Computed values

When the reaction NH* + O* → OH* + N* on Si-terminated CoSi2(111) precovered with 16.1 Si per nm² (supercell area of 1.12 nm²) is calculated with optB88-vdW//rev-vdW-DF2 (remark: the same calculation in rev-vdW-DF2 missed its lab check on clean surfaces' barriers), the transition-state energy relative to the separately adsorbed reactants is 0.54 eV and the transition-state destabilisation relative to the clean surface, both energies referenced to the gas (positive = less stable) is 0.08 eV.
We ran r²SCAN+rVV10 on HfCl4 adsorbed on bare copper(100) (surface cell area 1.01 nm²) and found that its minimum Hf(molecule)–Cu(surface) distance is 2.42 angstrom, its minimum Cl(molecule)–Cu(surface) distance is 2.42 angstrom, its maximum relative elongation of the molecule's Hf–Cl bonds on adsorption is 7 % and its net Bader charge of the adsorbed molecule is -0.44 e.
We ran rev-vdW-DF2 on the reaction N(CH3)2* + HCOOH* → HN(CH3)2* + HCOO* on W(110) (remark: this method missed its lab check) and found that its transition-state energy relative to the separately adsorbed reactants is 0.55 eV.
We ran HSE06 on r²SCAN geometries on an In atom (bonded to 6 O; 2.31 Å from the defect) at an O vacancy (charge +2; the missing O was bonded to 1 In and 2 Ga; nearest metals Ga at 1.9 Å, Ga at 2.2 Å, In at 2.3 Å, Zn at 2.8 Å and Zn at 2.9 Å) in amorphous InGaZnO4 (a-InGaZnO4) (remark: such values missed their lab check, which had only other elements; a learned potential made the glass) and found that its C_Q (e²qQ/h) of ¹¹⁵In is -198 MHz.
When a surface Ta atom (bonded to 6 N; 1.2 Å below the surface's top heavy atom; one of 12 alike) of θ-TaN(0001), with a full layer of NH in the places of the next N is calculated with RPBE ΔSCF on r²SCAN+rVV10 geometries (remark: its lab check passed, but had no case like this; an idealized termination; the slab is probably too thin, so it may be 0.4 eV off), the Ta 4f7/2 CLS relative to the substrate component is -1.19 eV.
We ran ωB97M(2)//PBE0-D3(BJ) on the gas-phase reaction W(OiPr)5 → WH(OiPr)4 + Me2CO (remark: not checked against measurements) and found that its enthalpy change of the reaction at 298 K is 170.9 kJ mol⁻¹.
We ran DD-r²SCAN on the Li_Ga defect in wurtzite gallium nitride (spin-polarized, total moment 3 μB at charge state +1 and 2 μB at charge state 0) (remark: the same atoms are lower as another defect; the spin is unsure; such values missed their lab check) and found that its effective vibrational quantum ħΩ at charge +1 along the generalized coordinate Q between charge states +1 and 0 is 34 meV, its reorganization energy in charge state 0, from the optimized geometry of charge state +1 is 0.63 eV, its Huang–Rhys factor on the q = 0 potential energy surface, starting from the q = +1 structure is 14 and its effective vibrational quantum ħΩ at charge 0 along the generalized coordinate Q between charge states +1 and 0 is 40 meV.
When an In atom (bonded to 5 O at 1.97 to 2.26 Å) in a-InGaZnO (In:Ga:Zn = 1:1:4) (sample 1, generated by quenching, no defect introduced) is calculated with LAK on r²SCAN geometries (remark: such values missed their lab check, which had only other elements; a learned potential made the glass), the C_Q (e²qQ/h) of ¹¹⁵In is -259 MHz.
When interstitial Mo in amorphous SiOCN containing 11% H (averaged over the lowest-energy site in each cell) is calculated with DD-PBE0 on r²SCAN geometries (remark: not checked against measurements; the glass is a bond-switching model; this method may prefer other sites), the (3+/2+) CTL above the VBM is 1.20 eV and the (2+/+) CTL above the VBM is 2.62 eV.
We ran DD-PBE0 on r²SCAN geometries on an interstitial Na in fluorinated silica glass (SiOF) containing 7% F (+1 charge state, average over supercells) (remark: not checked against measurements; the glass is a bond-switching model) and found that its diffusion barrier for 10 Å of travel starting at the global-minimum site is 0.48 eV.
We ran r²SCAN on r²SCAN+rVV10 geometries on an O atom (in CO; bonded to C) of reacted Mo(CO)6 (split into C5MoO5 (on Al and Ru) and CO (on Al and Ru)) on clean RuAl(110) slab (at a coverage of 1.00/nm²) (remark: other products may be lower) and found that its Bader effective charge of oxygen in the ground state is -1.11 e, its Bader charge on O in the core-hole state, including the charge of the hole is -0.74 e and its Bader electrons gained by the adsorbate upon core-hole creation (overestimates the charge transfer) is 0.97.
When an In atom (neighbours O at 2.10, 2.14, 2.14, 2.23, 2.24 and 2.45 Å; nearest metal Ga at 3.09 Å; 2.8 Å from the defect) at interstitial H (charge 0; as H on metal; nearest metals Zn at 1.7 Å, Zn at 1.9 Å, Zn at 2.7 Å, In at 2.8 Å and Zn at 2.8 Å) in a-InGaZnO (In:Ga:Zn = 1:3:2) is calculated with LAK on r²SCAN geometries (remark: a learned potential made the glass; this form is never the stable one in HSE06), the integrated s spin density within the atom's PAW sphere is -0.001 electrons, the on-site p spin magnetisation within the PAW radius is -0.002 electrons and the atomic d spin population ρd within the PAW radius is 0.000 electrons.
We ran scalar-relativistic r²SCAN on a free pair of neutral oxygen and iodine atoms (lowest electronic state found, interaction energy divided by the bare nuclear Coulomb repulsion) (remark: not checked against measurements) and found that its interatomic screening function at 1.1 Å separation is 0.00740, its interatomic screening function at 1.2 Å separation is 0.00446, its interatomic screening function at 1.3 Å separation is 0.00245, its interatomic screening function at 1.4 Å separation is 0.00111, its interatomic screening function at 1.5 Å separation is 0.000240 and its interatomic screening function at 1.6 Å separation is -0.000302.
When an O atom (bonded to 1 Ga at 1.85 Å, 1 Zn at 2.04 Å and 1 In at 2.05 Å; 2.5 Å from the defect's centre; 2.7 Å into the amorphous InGa3Zn2O8 from the interface) at an O vacancy (charge +2; 4.1 Å into the amorphous InGa3Zn2O8 from the interface) in a stack of amorphous HfO2/amorphous InGa3Zn2O8 heterostructure is calculated with PBEsol ΔSCF on HSE06 geometries (remark: atoms' shifts narrowly missed their lab check; one small model of the interface; includes a wider rearrangement of the stack; atoms move off their sites), the O 1s binding energy shift relative to the average inside the defect-free amorphous InGa3Zn2O8 is 0.47 eV, the initial-state contribution to the O 1s core-level shift relative to the mean line position inside defect-free amorphous InGa3Zn2O8 is 0.63 eV and the core-hole screening part of the oxygen 1s XPS peak shift from the mean position inside the defect-free amorphous InGa3Zn2O8 layer is -0.16 eV.
We ran PBE0-D3(BJ)//ωB97X-D3(BJ) on the gas-phase ion-pair formation e⁻ + S(OH)(OEt) → S(OEt)⁺ + OH⁻ + e⁻ (remark: not checked against measurements) and found that its minimum energy thermochemically required for the reaction at 0 K is 10.06 eV.
We ran optB88-vdW//r²SCAN+rVV10 on W(CO)6 adsorbed on a full inhibitor layer of butanethiol (bound by BuSH → C4H9S* + ½ H2; 5.6 per nm²), less one molecule per cell, on bare TiN(100) (1.78 nm² cell) (remark: not checked against measurements; a structure isn't fully relaxed; the reference layer relaxed to a lower form) and found that its molecular E_ads, negative for exothermic adsorption is -0.63 eV.
When one H2O molecule in amorphous Ga2O3 (at one cell's bottleneck, centred 1.86 Å from the nearest atom of the undisturbed glass, closest contact H to O 1.37 Å, at the transition state) is calculated with r²SCAN+rVV10 (remark: a learned potential made the glass; for the intact gas, which may also react with the glass; the gas reacts beyond the saddle; one of the path's saddles is unconfirmed, so the barrier may be too low), the rigid-host harmonic frequency ω of guest mode 7 (in descending order of frequency) is 610 cm^-1 and the rigid-host harmonic frequency ω of guest mode 8 (in descending order of frequency) is 470 cm^-1.
We ran r²SCAN+rVV10 on the reaction OH* + EtOH → OEt* + H2O (EtOH = ethanol) on methylated a-SiO2 slab modeling SiOCH, bearing 2.8 Si-CH3 groups and 1.4 OH groups per nm² (surface cell area 1.45 nm²) (remark: one patch of a glass that a learned potential made; the slab may have a lower form) and found that its dTS(H–O) of the bond formed in the reaction is 1.32 angstrom, its dTS(Si–O) of the bond formed in the reaction is 1.79 angstrom, its dTS(O–H) of the bond cleaved in the reaction is 1.13 angstrom, its dTS(Si–O) of the bond cleaved in the reaction is 1.86 angstrom, its lower bound on the saddle-point imaginary frequency is 833 cm^-1 and its zero-point energy correction to the transition-state energy relative to the separated reactants is -0.02 eV.
We ran transition-state theory on r²SCAN+rVV10 on the reaction SiHCl3(g) → SiCl3* + H* (dissociative adsorption) at two neighbouring atoms of a step's edge (bare Si and bare Si) on 2×1-reconstructed Si(001) with unrebonded SB steps, otherwise H-terminated (4.73 nm² supercell) (remark: this method missed its lab check on barriers; a spin crossing wasn't calculated; its electronic state is in doubt) and found that its log10 of the rate coefficient in s⁻¹ for crossing the barrier out of the adsorbed state at 800 °C is 10.3 and its log10 of the rate coefficient in s⁻¹ for crossing the barrier out of the adsorbed state at 1000 °C is 10.6.
When an O vacancy in amorphous In-Zn oxide (In:Zn = 1:5) (150-atom sample no. 1, Fermi level at the conduction band minimum, against ½O2) is calculated with HSE (remark: a learned potential made the glass; not checked against measurements; corrected for the glass's own relaxation), the formation energy of the most stable site plus percolation barrier for migration, charge +2 is 2.97 eV.
When TiCl4 adsorbed on bare cobalt(0001) (surface cell area 0.84 nm²) is calculated with RPBE//r²SCAN+rVV10 (remark: not checked against measurements), the molecular E_ads, negative for exothermic adsorption is -0.38 eV.
When methylsilane adsorbed on Si0.5Ge0.5(100)-(2×1):Cl (1 Cl per dimer atom) (surface cell area 1.22 nm²) is calculated with transition-state theory on optB88-vdW//r²SCAN+rVV10 (remark: not checked against measurements; one random arrangement of the alloy), the log10 of the molecular desorption rate constant in s⁻¹ at 150 °C is 12.6 and the log10 of the molecular desorption rate constant in s⁻¹ at 250 °C is 12.9.
When an ordered monolayer of the thiol C18H38S (R-SH → RS* + H*, R = octadecyl, H* on a surface anion) on bare rutile SnO2(110) (3.11 molecules/nm², 2 per cell) is calculated with optB88-vdW on rev-vdW-DF2 geometries (remark: this kind of calculation missed its lab check; sensitive to the slab's thickness; such changes were mostly too negative), the coating-induced vacuum level shift without band bending is -1.37 eV.
We ran HSE06-D3(BJ)//r²SCAN+rVV10 on the ligand transfer F* + B(CH3)3 → CH3* + BF(CH3)2, which hands CH3 to a top Hf atom (originally bonded to 5 F and 3 O) on fluorinated monoclinic HfO2(-111), with 18.3 F per nm² (1.31 nm² cell) (remark: not checked against measurements; the starting site has a lower form; the surface is metastable, as it has a lower form) and found that its energy of adsorption before the reaction step (negative if bound) is -0.45 eV, its ΔE (separated reactants → separated products) is 0.66 eV, its reaction energy with products still adsorbed, relative to the separated reactants is 0.57 eV and its product desorption energy is 0.09 eV.
When a surface Si atom (bonded to 6 Ni, and to Si of the adsorbate; 1.4 Å below the adsorbate-free surface's top heavy atom) beside reacted SiH2 (split into SiH (on Ni and Si) and H (on Ni)) on bare NiSi(010), in the setting Pnma, whose b is the shortest axis (coverage 0.89 per nm²) is calculated with r²SCAN ΔSCF on r²SCAN+rVV10 geometries (remark: its lab check passed, but had no case like this; the thin slab distorts; the surface is metastable, as it has a lower form; other products may be lower), the Si 2p3/2 core-electron binding energy (CEBE) from EF on a scale anchored to one measured line is 99.43 eV, the Si 2p3/2 CLS relative to the substrate component is -0.14 eV, the Si 2p3/2 BE shift from the substrate line (initial-state part only) is -0.17 eV and the relaxation contribution to the Si 2p3/2 chemical shift with respect to the substrate peak is 0.03 eV.
When the Sb_Zn defect in zinc telluride (space group F-43m, cubic) is calculated with DD-RSH-CAM (remark: a charge may not be stable; a further charge may be stable), the most positive stable charge is 2 e.
When an O atom (neighbours Zn at 2.05 Å (which has 4 O), In at 2.13 Å (5 O), In at 2.13 Å (5 O), In at 2.14 Å (6 O); 2.67 Å from the defect) at an O vacancy (charge 0; the missing O was bonded to 3 In and 1 Zn; nearest metals Zn at 1.9 Å, In at 2.1 Å, In at 2.2 Å, In at 2.7 Å and Zn at 3.3 Å) in amorphous In-Zn mixed oxide with a molar In-to-Zn ratio of 1:1 is calculated with LAK on r²SCAN geometries (remark: such values missed their lab check; a learned potential made the glass; the structure isn't a minimum in HSE06; it may ionize in a larger cell), the ¹⁷O quadrupole coupling C_Q (eQV_zz/h) is -3.21 MHz and the quadrupolar asymmetry parameter ηQ is 0.61.
When ZrCl4 adsorbed on β-Si3N4(0001) with 6.0 NH2 and 6.0 NH per nm² (coverage 0.67 per nm², intact) is calculated with CCSD(T)-corrected RPA+rSE//r²SCAN+rVV10 (remark: not checked against measurements), the adsorption energy (negative if bound) is -1.30 eV.
We ran PBEsol ΔSCF on r²SCAN geometries on an Al atom (bonded to 6 O at 1.88 to 2.05 Å; 3.9 Å into the amorphous Al2O3 from the electrode's outer plane) in a stack of a-Al2O3 between two TaN(001) contacts (4.8 extra O/nm²) (remark: atoms' shifts narrowly missed their lab check; one small model of the interface; the stack has a lower, rebuilt form; the shift's zero is unsure by a few tenths of an eV; the frozen core made Al's shifts 12% off in test molecules) and found that its aluminum 2p binding energy minus its average over the amorphous Al2O3 region 3 to 5.5 Å away from the metal is 0.17 eV, its initial-state Al 2p binding-energy shift, referenced to the average in the a-Al2O3 at 3–5.5 Å from the metal is 0.27 eV and its Al 2p binding-energy shift due to final-state effects (reference: average line in amorphous Al2O3, 3 to 5.5 Å from the metal) is -0.10 eV.
We ran r²SCAN on Hg on Zn's site in wurtzite ZnO (space group P63mc) (charge 0) (remark: such values missed their lab check) and found that its mean initial-state O 1s binding energy shift of 4 atoms at 2.2 Å from the defect centre, relative to the pristine crystal is 0.03 eV, its O 1s XPS binding energy shift from the pristine host (initial-state approximation, one atom 3.2 Å away from the defect center) is 0.12 eV and its mean initial-state O 1s binding energy shift of 6 atoms at 3.8 Å from the defect centre, relative to the pristine crystal is 0.07 eV.
When the first transition state in the aqueous cleavage of the Si-H bond of Si(OH)3-H by HF (3 further explicit waters, etchant at 1 mol/L, associative path; at this point: Si-F forms and 2 H transfers) is calculated with ωB97M-V/SMD//B3LYP-D4, the WBI of the Si–H bond to the leaving group is 0.81, the IAO charge on the central Si atom is 1.67 e, the charge of the departing H atom in the intrinsic atomic orbital basis is -0.26 e and the Wiberg bond index (WBI) for the incipient Si–F bond is 0.35.
We ran scalar-relativistic CCSD(T) on a free pair of neutral nitrogen and phosphorus atoms (vs. Ecm, classical scattering on the repulsive part of V(r), lowest state found) (remark: not checked against measurements) and found that its momentum-transfer cross section at 100 eV is 2.01 Å², its momentum-transfer cross section at 300 eV is 1.04 Å², its momentum-transfer cross section at 1000 eV is 0.429 Å² and its momentum-transfer cross section at 3000 eV is 0.165 Å².